First-principles data

Ca2TaWN5 (Cmc21) | r2SCAN + spin-orbit coupling | valence spin splitting: 19 meV | conduction spin splitting: 13 meV
orthorhombic Fr2LiH3 (Cmcm, orthorhombic) | r2SCAN + spin-orbit coupling | valence spin splitting: 0.00 meV | valence spin splitting coefficient α: 0.00 eV Å | conduction spin splitting: 0.00 meV | conduction spin splitting coefficient α: 0.00 eV Å
tetragonal MgHfNi2Bi2 (I-42d, tetragonal) | r2SCAN + spin-orbit coupling | valence spin splitting: 86 meV | valence spin splitting coefficient α: 0.93 eV Å | conduction spin splitting: 15 meV
Cs4NaHf3H2F19 (P21/m) | r2SCAN + spin-orbit coupling | valence spin splitting: 0.00 meV | valence spin splitting coefficient α: 0.00 eV Å | conduction spin splitting: 0.00 meV | conduction spin splitting coefficient α: 0.00 eV Å
monoclinic C4H2Cl2N4O2 (C2/c, monoclinic) | r2SCAN + spin-orbit coupling | valence spin splitting: 0.00 meV | valence spin splitting coefficient α: 0.00 eV Å | conduction spin splitting: 0.00 meV | conduction spin splitting coefficient α: 0.00 eV Å
monoclinic CH3Cl3Te (P2_1/c, monoclinic) | r2SCAN + spin-orbit coupling | valence spin splitting: 0.00 meV | valence spin splitting coefficient α: 0.00 eV Å | conduction spin splitting: 0.00 meV | conduction spin splitting coefficient α: 0.00 eV Å
orthorhombic calcium thioaluminate (Fddd, orthorhombic) | r2SCAN + spin-orbit coupling | valence spin splitting: 0.00 meV | valence spin splitting coefficient α: 0.00 eV Å | conduction spin splitting: 0.00 meV | conduction spin splitting coefficient α: 0.00 eV Å
cubic Cs2ZnFe(CN)6 (Fm-3m, cubic) | r2SCAN + spin-orbit coupling | valence spin splitting: 0.00 meV | valence spin splitting coefficient α: 0.00 eV Å | conduction spin splitting: 0.00 meV | conduction spin splitting coefficient α: 0.00 eV Å
monoclinic C7H6AuCl3N2 (Cc, monoclinic) | r2SCAN + spin-orbit coupling | valence spin splitting: 0.00 meV | conduction spin splitting: 2 meV
orthorhombic K2CuTaS4 (Fddd, orthorhombic) | r2SCAN + spin-orbit coupling | valence spin splitting: 0.00 meV | valence spin splitting coefficient α: 0.00 eV Å | conduction spin splitting: 0.00 meV | conduction spin splitting coefficient α: 0.00 eV Å
monoclinic HgAl2Br8 (C2/m, monoclinic) | r2SCAN + spin-orbit coupling | valence spin splitting: 0.00 meV | valence spin splitting coefficient α: 0.00 eV Å | conduction spin splitting: 0.00 meV | conduction spin splitting coefficient α: 0.00 eV Å
Tl2Rh2SnS6 (P-31m) | r2SCAN + spin-orbit coupling | valence spin splitting: 0.00 meV | valence spin splitting coefficient α: 0.00 eV Å | conduction spin splitting: 0.00 meV | conduction spin splitting coefficient α: 0.00 eV Å
C12H12BN8Tl (P-1) | r2SCAN + spin-orbit coupling | valence spin splitting: 0.00 meV | valence spin splitting coefficient α: 0.00 eV Å | conduction spin splitting: 0.00 meV | conduction spin splitting coefficient α: 0.00 eV Å
monoclinic Ba6Te5S (C2/m, monoclinic) | r2SCAN + spin-orbit coupling | valence spin splitting: 0.00 meV | valence spin splitting coefficient α: 0.00 eV Å | conduction spin splitting: 0.00 meV | conduction spin splitting coefficient α: 0.00 eV Å
orthorhombic germanium oxide (Pbcn, orthorhombic) | r2SCAN + spin-orbit coupling | valence spin splitting: 0.00 meV | valence spin splitting coefficient α: 0.00 eV Å | conduction spin splitting: 0.00 meV | conduction spin splitting coefficient α: 0.00 eV Å
CsBi2Cl7 (Cmmm) | r2SCAN + spin-orbit coupling | valence spin splitting: 0.00 meV | valence spin splitting coefficient α: 0.00 eV Å | conduction spin splitting: 0.00 meV | conduction spin splitting coefficient α: 0.00 eV Å
rhombohedral caesium hexafluoroantimonate (R-3, rhombohedral) | r2SCAN + spin-orbit coupling | valence spin splitting: 0.00 meV | valence spin splitting coefficient α: 0.00 eV Å | conduction spin splitting: 0.00 meV | conduction spin splitting coefficient α: 0.00 eV Å
C12H16Cl2N4O5 (P-1) | r2SCAN + spin-orbit coupling | valence spin splitting: 0.00 meV | valence spin splitting coefficient α: 0.00 eV Å | conduction spin splitting: 0.00 meV | conduction spin splitting coefficient α: 0.00 eV Å
orthorhombic Cu3AsS4 (Pmn2_1, orthorhombic) | r2SCAN + spin-orbit coupling | valence spin splitting: 2 meV | valence spin splitting coefficient α: 0.15 eV Å | conduction spin splitting: 0.00 meV | conduction spin splitting coefficient α: 0.17 eV Å
Ba3Nb2S9 (P21/c) | r2SCAN + spin-orbit coupling | valence spin splitting: 0.00 meV | valence spin splitting coefficient α: 0.00 eV Å | conduction spin splitting: 0.00 meV | conduction spin splitting coefficient α: 0.00 eV Å
monoclinic Na2Sn(C2O4)2 (C2/c, monoclinic) | r2SCAN + spin-orbit coupling | valence spin splitting: 0.00 meV | valence spin splitting coefficient α: 0.00 eV Å | conduction spin splitting: 0.00 meV | conduction spin splitting coefficient α: 0.00 eV Å
Rb2MgAt4 (I4/mmm) | r2SCAN + spin-orbit coupling | valence spin splitting: 0.00 meV | valence spin splitting coefficient α: 0.00 eV Å | conduction spin splitting: 0.00 meV | conduction spin splitting coefficient α: 0.00 eV Å
monoclinic C6H11N9O10 (P2_1, monoclinic) | r2SCAN + spin-orbit coupling | valence spin splitting: 0.00 meV | conduction spin splitting: 0.00 meV
orthorhombic zinc oxysulphate (Cmcm, orthorhombic) | r2SCAN + spin-orbit coupling | valence spin splitting: 0.00 meV | valence spin splitting coefficient α: 0.00 eV Å | conduction spin splitting: 0.00 meV | conduction spin splitting coefficient α: 0.00 eV Å